DFT results

PET-MAD-S 1.6 (machine-learned potential) run on In2Ga3AlSb6 [P3m1, #156] finished: volume = 31.0 Å³/atom